Computed values

Formula, Case, Method, Remark, Result
Al2SiO5 glass, "reaction Al-O + H2 → Al-H + H-O of one molecule with one Al-O bond, single typical site: bond length 1.76 Å, Al under attack with 4 O neighbors, departing O with 3 Al neighbors and angles to the bond of 114° and 128°", transition-state theory on r2SCAN+rVV10, "not checked against measurements; a learned potential made the glass; may be several orders of magnitude too high; the search is unsure in glasses with a metal; rough, as the saddle's unstable mode wasn't resolved; the attacked bond doesn't fully break; a higher saddle may lie on the way; no tunnelling or back reaction", "log10 of the rate constant in s⁻¹ (once the molecule is beside the bond, 25 °C) -31.7; log10 of the rate per bond in s⁻¹ (in equilibrium with the gas at 1 bar, 25 °C) -38.1"
ZnSnO3 glass, "reaction Sn-O + NH3 → Sn-NH2 + H-O of one molecule with one Sn-O bond, scission of one typical 2.04 Å bond, first shell of attacked Sn: 6 O, of departing O: 2 Sn + 1 Zn, O-centered angles involving this bond 127° and 128°", transition-state theory on r2SCAN+rVV10, "not checked against measurements; a learned potential made the glass; other bonds change too; the search is unsure in glasses with a metal; includes the molecule's move from another atom, where it may react more easily; rough, as the saddle's unstable mode wasn't resolved; a higher saddle may lie on the way; no tunnelling or back reaction", "log10 of the rate constant in s⁻¹ (once the molecule is beside the bond, 400 °C) 4.3; log10 of the rate constant in s⁻¹ (once the molecule is beside the bond, 900 °C) 7.9"
phosphosilicate glass (PSG) with P:Si = 1:8 (Si32P4O74 model), "reaction P=O + H2 → P(H)-OH of one molecule with one P=O bond, one site chosen for a low-lying TS, bond length 1.46 Å, attacked P neighbors: 4 O, double-bond O neighbors: 1 P", transition-state theory on r2SCAN+rVV10, "not checked against measurements; the glass is a bond-switching model; other bonds change too; may be several orders of magnitude too high; the highest of 2 saddles; rough, as the saddle's unstable mode wasn't resolved; no tunnelling or back reaction", "log10 of the rate constant in s⁻¹ (once the molecule is beside the bond, 25 °C) -19.1; log10 of the rate per bond in s⁻¹ (in equilibrium with the gas at 1 bar, 25 °C) -24.6"
amorphous GeO2, "reaction Ge-O + CH3OH → Ge-OCH3 + H-O of one molecule with one Ge-O bond, at one 1.77 Å bond picked for a low product, with the attacked Ge bonded to 4 O, and the leaving O to 2 Ge at an angle of 111° to the bond", transition-state theory on r2SCAN+rVV10, not checked against measurements; a learned potential made the glass; other bonds change too; may be several orders of magnitude too high; the attacked bond doesn't fully break; no tunnelling or back reaction, "log10 of the rate constant in s⁻¹ (once the molecule is beside the bond, 25 °C) -0.9; log10 of the rate per bond in s⁻¹ (in equilibrium with the gas at 1 bar, 25 °C) -0.9"
"Si-rich hydrogenated amorphous silicon nitride (a-SiN:H, 13 at.% H, Si52N56H16 supercell)", "reaction Si-Si + HCl → Si-Cl + H-Si of one molecule with one Si-Si bond, scission of a representative 2.44 Å Si–Si bond, attacked end attached to 3 N and 1 Si, leaving end to 3 N and 1 Si at 90°, 114° and 119° relative to the scissile bond", transition-state theory on r2SCAN+rVV10, not checked against measurements; the glass is a bond-switching model; may be several orders of magnitude too high; no tunnelling or back reaction, "log10 of the rate constant in s⁻¹ (once the molecule is beside the bond, 25 °C) 12.4; log10 of the rate per bond in s⁻¹ (in equilibrium with the gas at 1 bar, 25 °C) -61.9"
outward F diffusion at Al3Ti(110) (Al-terminated), "1.4 × 10¹⁴ F atoms/cm², migration from the most favorable site 2.15–5 Å deep to the most favorable one no deeper than 2.15 Å", BEEF-vdW + harmonic transition-state theory on rescaled rev-vdW-DF2 geometries and vibrations, "not checked against measurements; almost no barrier, so only a formal rate", log10 of the rate constant in s⁻¹ (200 °C) 12.9; log10 of the rate constant in s⁻¹ (300 °C) 12.9; log10 of the rate constant in s⁻¹ (400 °C) 12.9
MgSiO3 glass, "reaction Mg-O + H2 → Mg-H + H-O of one molecule with one Mg-O bond, for one 1.91 Å bond chosen for a low-energy transition state, attacked Mg bonded to 5 O, leaving O bonded to 1 Si and 2 Mg at 88° and 170° to that bond", transition-state theory on r2SCAN+rVV10, "not checked against measurements; a learned potential made the glass; other bonds change too; the search is unsure in glasses with a metal; rough, as the saddle's unstable mode wasn't resolved; the attacked bond doesn't fully break; no tunnelling or back reaction", "log10 of the rate constant in s⁻¹ (once the molecule is beside the bond, 400 °C) 1.2; log10 of the rate per bond in s⁻¹ (in equilibrium with the gas at 1 bar, 400 °C) -3.3; log10 of the rate constant in s⁻¹ (once the molecule is beside the bond, 900 °C) 5.4; log10 of the rate per bond in s⁻¹ (in equilibrium with the gas at 1 bar, 900 °C) 1.0"
inward F transport at the δ-Ni2Si(100) surface terminated by Ni, "axis setting b < a < c, 1.9 F atoms nm⁻², from the most stable adsorption site to that in the 0–2.15 Å depth window", RPBE + harmonic transition-state theory on rescaled rev-vdW-DF2 geometries and vibrations, "not checked against measurements; rough, as the saddle is mainly a motion of other atoms; the saddle leads to a state with a displaced host atom", log10 of the rate constant in s⁻¹ (200 °C) -28.7; log10 of the rate constant in s⁻¹ (300 °C) -21.5; log10 of the rate constant in s⁻¹ (400 °C) -16.5
H in-diffusion at the ferromagnetic Ni(111) surface, "at 10.5 H nm⁻² (5 in the cell), for the most weakly bound atom with the others left on the surface: lowest-energy site within 2.15 Å → lowest-energy site 2.15 to 4.3 Å deep, tunneling ignored", rev-vdW-DF2 + harmonic transition-state theory, not checked against measurements, log10 of the rate constant in s⁻¹ (200 °C) 7.0; log10 of the rate constant in s⁻¹ (300 °C) 8.1; log10 of the rate constant in s⁻¹ (400 °C) 8.8
diffusion of P toward the bulk at the stepped Rh(211) surface, "P coverage 1.4 nm⁻², inward, lowest-energy surface site → lowest-energy site at 2.15–4.3 Å depth", BEEF-vdW + harmonic transition-state theory on rescaled rev-vdW-DF2 geometries and vibrations, not checked against measurements; a lower route may have been missed, log10 of the rate constant in s⁻¹ (200 °C) -25.1; log10 of the rate constant in s⁻¹ (300 °C) -18.6; log10 of the rate constant in s⁻¹ (400 °C) -14.0
phosphorus outdiffusion at the copper (100) surface, "1.7 P·nm⁻², most stable 2.15–4.3 Å subsurface site → most stable surface site", r2SCAN+rVV10 + harmonic transition-state theory on rescaled rev-vdW-DF2 geometries and vibrations, not checked against measurements; the saddle leads to a state with a displaced host atom, log10 of the rate constant in s⁻¹ (200 °C) 10.4; log10 of the rate constant in s⁻¹ (300 °C) 10.8; log10 of the rate constant in s⁻¹ (400 °C) 11.1
In2O3 glass, "reaction In-O + H2 → In-H + H-O of one molecule with one In-O bond, one typical site with d(In–O) = 2.11 Å, CN(attacked In) = 5 O, CN(leaving O) = 4 In, ∠In–O–In = 99°, 117° and 126° to this bond", transition-state theory on r2SCAN+rVV10, not checked against measurements; a learned potential made the glass; other bonds change too; may be several orders of magnitude too high; the search is unsure in glasses with a metal; reducing the cations instead may be far more favourable; no tunnelling or back reaction, "log10 of the rate constant in s⁻¹ (once the molecule is beside the bond, 25 °C) 8.6; log10 of the rate per bond in s⁻¹ (in equilibrium with the gas at 1 bar, 25 °C) -23.1"
C diffusion into the Ti(0001) surface, "1.9 C atoms per nm², from the lowest-energy adsorption site to the lowest-energy subsurface site at depth ≤ 2.15 Å", RPBE + harmonic transition-state theory on rescaled rev-vdW-DF2 geometries and vibrations, "the same calculation in rev-vdW-DF2 missed its lab check; magnetic, but relaxed without spin", log10 of the rate constant in s⁻¹ (200 °C) 10.8; log10 of the rate constant in s⁻¹ (300 °C) 11.2; log10 of the rate constant in s⁻¹ (400 °C) 11.5
H diffusion into the Pd(111) surface, "at 15.1 H nm⁻² (9 in the cell), for the most weakly bound atom with the others left on the surface: lowest-energy site within 2.15 Å → lowest-energy site 2.15 to 4.3 Å deep, tunneling ignored", rev-vdW-DF2 + harmonic transition-state theory, not checked against measurements, log10 of the rate constant in s⁻¹ (200 °C) 9.7; log10 of the rate constant in s⁻¹ (300 °C) 10.1; log10 of the rate constant in s⁻¹ (400 °C) 10.5
amorphous Y2Si2O7, "reaction Si-O + NH3 → Si-NH2 + H-O of one molecule with one Si-O bond, at one 1.64 Å bond picked as typical, with the attacked Si bonded to 4 O, and the leaving O to 1 Si and 2 Y at angles of 121° and 128° to the bond", transition-state theory on r2SCAN+rVV10, "not checked against measurements; a learned potential made the glass; other bonds change too; the search is unsure in glasses with a metal; the highest of 4 saddles; the H passes by way of another atom; includes the molecule's move from another atom, where it may react more easily; rough, as the saddle's unstable mode wasn't resolved; a higher saddle may lie on the way; no tunnelling or back reaction", "log10 of the rate constant in s⁻¹ (once the molecule is beside the bond, 400 °C) -5.1; log10 of the rate constant in s⁻¹ (once the molecule is beside the bond, 900 °C) 2.3"
inward diffusion of carbon at the Si-terminated (011) face of RhSi with the MnP structure, "cell axes with b < a < c, 1.3 C/nm², from the most stable site within the top 2.15 Å to the most stable site 2.15–4.3 Å below the surface", RPBE + harmonic transition-state theory on rescaled rev-vdW-DF2 geometries and vibrations, not checked against measurements, log10 of the rate constant in s⁻¹ (200 °C) 1.0; log10 of the rate constant in s⁻¹ (300 °C) 3.2; log10 of the rate constant in s⁻¹ (400 °C) 4.7